Simulation summary

crystal & symmetry & system & method & remark & energy of formation [eV per atom] & experiment \\
\hline
CsPtO6I & P312, #149 & - & MACE-MPA-0 (machine-learned potential) & - & -0.87 & - \\
Ti2Sb & Pnma, #62 & - & PET-OMat-S (machine-learned potential) & - & -0.45 & - \\
LaCoH5 & Immm, #71 & - & PBEsol & - & -0.48 & - \\
AgAuIn3 & P2/m, #10 & - & N12 & doubtful: it includes the strain energy of another functional's geometry & -0.01 & - \\
VHfTaS6 & R-3, #148 & R-3 order with 100% unlike pairs & SevenNet-0 (machine-learned potential) & doubtful: it includes the strain energy of another functional's geometry & -1.13 & - \\
BaSbAsO6 & P-31m & - & r²SCAN & - & -2.01 & - \\
Cr6FePt5 & Immm, #71 & - & PET-OMat-S (machine-learned potential) & - & -0.13 & - \\
ZnS & P3m1, #156 & - & HSE06 & doubtful: it includes the strain energy of another functional's geometry & -0.94 & ZnS (phase not stated): formation enthalpy -48.5 kcal/mol (298 K) \\
TaSn2PtS8 & P3m1, #156 & - & rev-vdW-DF2 & - & -0.64 & - \\
CuTePSe & R3m, #160 & - & SCAN+rVV10 & - & 0.12 & - \\
FrAgCu2S2 & C2/c & P-1 order & LAK & doubtful: it includes the strain energy of another functional's geometry & -0.69 & - \\
Fe5Pt4Co & P4/mmm, #123 & - & OFR2 & doubtful: it includes the strain energy of another functional's geometry & -0.17 & - \\
WPt2Ni2 & C2/m, #12 & - & AM05 & doubtful: it includes the strain energy of another functional's geometry & -0.24 & - \\
WC-type ZrTe & - & - & OFR2 & - & -1.02 & - \\
InB2 & P6/mmm, #191 & - & WC & - & 0.52 & - \\
CaY2O4 & Fd-3m & - & MACE-MPA-0+D3(BJ) (machine-learned potential) & - & -3.58 & - \\
Sc2SbBi & R-3m, #166 & - & PBEsol & - & -0.86 & - \\
Ni5Co2Sn & I4/mmm, #139 & - & HSE06 & doubtful & -0.14 & - \\
ZrFe2In & P4/mmm, #123 & - & HSE06 & doubtful: it includes the strain energy of another functional's geometry & 0.16 & - \\
Sc2SnS4 & Cmcm & - & r²SCAN & - & -1.68 & - \\
LuLa3O & Pm-3m, #221 & - & HSE06 & - & -1.16 & - \\
Au4Cu3Hg & I4/mmm, #139 & - & HSE06 & - & -0.05 & - \\
InGa3AsP3 & Amm2, #38 & - & MS2 & doubtful: it includes the strain energy of another functional's geometry & -0.31 & - \\
TaVNi8 & Pmmm & - & SevenNet-l3i5 (machine-learned potential) & - & -0.14 & - \\